First-principles data

gaseous Si2Me6, name: hexamethyldisilane | ωB97M-V without VV10//ωB97X-D3(BJ) | dipole moment 0.00 D
gaseous Rh(cod)Cp, cod: 1,5-cyclooctadiene | PBE0-D3(BJ) | dipole moment 0.10 D | HOMO energy -5.48 eV | calculated HOMO-LUMO gap 5.19 eV | zero-point energy 702.2 kJ/mol | standard entropy at 298 K 459 J/(mol K)
gaseous Hf(cyclo[NSiH2NHSiH2])(MeCp)(CH3)2 | ωB97X-D3(BJ) | dipole moment 1.73 D
gaseous HfCl(NH2), name: amidochlorohafnium | ωB97M-V without VV10//ωB97X-D3(BJ) (remark: the spin-orbit correction may lower a closed shell slightly too much) | dipole moment 2.82 D
gaseous SiCl3(OAc) | PBE0-D3(BJ) | dipole moment 2.51 D | HOMO energy -8.63 eV | calculated HOMO-LUMO gap 8.02 eV | zero-point energy 151.7 kJ/mol | standard entropy at 298 K 419 J/(mol K) | harmonic wavenumber of the strongest infrared band 1245 cm-1
Sn–Tl pair (neutral atoms, isolated), lowest electronic state located, positive if the negative end points away from Tl | scalar-relativistic r2SCAN | dipole moment (1.5 Å apart) 0.43 D | dipole moment (1.6 Å apart) 0.56 D | dipole moment (1.8 Å apart) 0.75 D | dipole moment (2 Å apart) 0.92 D | dipole moment (2.2 Å apart) 0.46 D | dipole moment (2.4 Å apart) 0.80 D
gaseous W(CO)4 | PBE0-D3(BJ) | dipole moment 4.75 D | HOMO energy -6.69 eV | calculated HOMO-LUMO gap 3.47 eV | zero-point energy 88.3 kJ/mol | standard entropy at 298 K 403 J/(mol K) | harmonic wavenumber of the strongest infrared band 2053 cm-1
gaseous Gd(C5H5)3, from the crystal with space group P21/c, 8 formula units per primitive cell, hypothetical packing copied from the Ho analogue | rev-vdW-DF2 | dipole moment 0.03 D | mean Gd-C bond length 2.704 Å
Sc–Rb pair (neutral atoms, isolated), lowest electronic state located, positive if the negative end points away from Rb | scalar-relativistic r2SCAN | dipole moment (1.2 Å apart) -0.18 D | dipole moment (1.3 Å apart) 0.09 D | dipole moment (1.4 Å apart) 0.36 D | dipole moment (1.5 Å apart) 0.77 D | dipole moment (1.6 Å apart) 1.30 D | dipole moment (1.8 Å apart) 2.29 D
B–Ni pair (neutral atoms, isolated), lowest electronic state located, positive if the negative end points away from Ni | scalar-relativistic r2SCAN | dipole moment (1.4 Å apart) 1.03 D
B–Cl pair (neutral atoms, isolated), lowest electronic state located, positive if the negative end points away from Cl | scalar-relativistic r2SCAN | dipole moment (0.3 Å apart) -3.51 D | dipole moment (0.35 Å apart) -3.27 D | dipole moment (0.4 Å apart) -3.06 D | dipole moment (0.45 Å apart) -2.85 D | dipole moment (0.5 Å apart) -2.65 D | dipole moment (0.6 Å apart) -2.37 D
gaseous Hf(NCO), name: (isocyanato)hafnium | ωB97M-V without VV10//ωB97X-D3(BJ) | dipole moment 2.50 D
gaseous Sn(C14H22N2), from the crystal with space group Cmcm, 2 formula units per primitive cell | rev-vdW-DF2 | dipole moment 1.70 D | lowest harmonic wavenumber 37 cm-1 | mean Sn-N bond length 2.100 Å
gaseous SiCl3F | ωB97X-D3(BJ) | dipole moment 0.54 D
gaseous RuCl3(OH), name: trichloro(hydroxo)ruthenium | ωB97M-V without VV10//ωB97X-D3(BJ) | dipole moment 1.49 D
gaseous BaS, name: barium monosulfide | ωB97M-V without VV10//ωB97X-D3(BJ) | dipole moment 11.35 D
gaseous Hf2(NMe2)8, from the crystal with space group C2/c, 2 formula units per primitive cell | rev-vdW-DF2 | dipole moment 0.17 D | lowest harmonic wavenumber 31 cm-1 | mean Hf-N bond length 2.158 Å | mean bridged Hf-Hf distance 3.491 Å
gaseous Cu(acac)(CNMe), name: (acetylacetonato)(methyl isocyanide)copper | ωB97M-V without VV10//ωB97X-D3(BJ) | dipole moment 5.25 D
gaseous SnH2I2 | PBE0-D3(BJ) | dipole moment 1.67 D | HOMO energy -7.70 eV | calculated HOMO-LUMO gap 5.56 eV | zero-point energy 39.1 kJ/mol | standard entropy at 298 K 350 J/(mol K) | harmonic wavenumber of the strongest infrared band 603 cm-1
gaseous Ta(CH3O)5 | ωB97X-D3(BJ) | dipole moment 1.15 D
gaseous Si(NH2)2, name: diamidosilicon | ωB97M-V without VV10//ωB97X-D3(BJ) | dipole moment 2.02 D
Mn–Pb pair (neutral atoms, isolated), lowest electronic state located, positive if the negative end points away from Pb | scalar-relativistic r2SCAN | dipole moment (2.4 Å apart) -2.03 D
Li–Ir pair (neutral atoms, isolated), lowest electronic state located, positive if the negative end points away from Ir | scalar-relativistic r2SCAN | dipole moment (0.4 Å apart) 1.42 D | dipole moment (0.45 Å apart) 1.58 D | dipole moment (0.5 Å apart) 1.73 D | dipole moment (0.6 Å apart) 1.94 D | dipole moment (0.7 Å apart) 1.98 D | dipole moment (0.8 Å apart) 1.83 D
gaseous Zr(NO3)4, from the crystal with space group P21/c, 4 formula units per primitive cell, hypothetical packing copied from the Ti analogue | rev-vdW-DF2 | dipole moment 0.00 D | lowest harmonic wavenumber 42 cm-1 | mean Zr-O bond length 2.214 Å
gaseous [Zn(OtBu)2]2 | PBE0-D3(BJ) | dipole moment 0.19 D | HOMO energy -6.95 eV | calculated HOMO-LUMO gap 6.28 eV | zero-point energy 1321.1 kJ/mol | standard entropy at 298 K 806 J/(mol K) | harmonic wavenumber of the strongest infrared band 1232 cm-1
F–Tl pair (neutral atoms, isolated), lowest electronic state located, positive if the negative end points away from Tl | scalar-relativistic r2SCAN | dipole moment (1.2 Å apart) -4.86 D | dipole moment (1.3 Å apart) -3.39 D | dipole moment (1.4 Å apart) -2.13 D | dipole moment (1.5 Å apart) -1.03 D | dipole moment (1.6 Å apart) -0.04 D | dipole moment (1.8 Å apart) 1.72 D
N–Cd pair (neutral atoms, isolated), lowest electronic state located, positive if the negative end points away from Cd | scalar-relativistic r2SCAN | dipole moment (1.6 Å apart) 3.57 D | dipole moment (1.8 Å apart) 0.82 D | dipole moment (2 Å apart) 1.08 D | dipole moment (2.2 Å apart) 1.19 D
an isolated pair of neutral I and Pt atoms, lowest electronic state found, positive if the Pt end is positive | scalar-relativistic r2SCAN | dipole moment (0.4 Å apart) -1.28 D | dipole moment (0.45 Å apart) -1.80 D | dipole moment (0.5 Å apart) -2.01 D | dipole moment (0.6 Å apart) -1.76 D | dipole moment (0.7 Å apart) -2.95 D | dipole moment (0.8 Å apart) -2.40 D
Si–Pt pair (neutral atoms, isolated), lowest electronic state located, positive if the negative end points away from Pt | scalar-relativistic r2SCAN | dipole moment (2 Å apart) -0.78 D
an isolated pair of neutral He and Lu atoms, lowest electronic state found, positive if the Lu end is positive | scalar-relativistic r2SCAN | dipole moment (1.4 Å apart) -0.26 D | dipole moment (1.5 Å apart) -0.52 D | dipole moment (1.6 Å apart) -0.73 D | dipole moment (1.8 Å apart) -0.98 D | dipole moment (2 Å apart) -1.04 D | dipole moment (2.2 Å apart) -0.97 D
gaseous AlMeCl2 | PBE0-D3(BJ) | dipole moment 2.06 D | HOMO energy -8.89 eV | calculated HOMO-LUMO gap 7.95 eV | zero-point energy 101.7 kJ/mol | standard entropy at 298 K 334 J/(mol K) | harmonic wavenumber of the strongest infrared band 720 cm-1
gaseous PbMe2 | PBE0-D3(BJ) | dipole moment 0.60 D | HOMO energy -6.00 eV | calculated HOMO-LUMO gap 3.75 eV | zero-point energy 181.2 kJ/mol | standard entropy at 298 K 335 J/(mol K) | harmonic wavenumber of the strongest infrared band 437 cm-1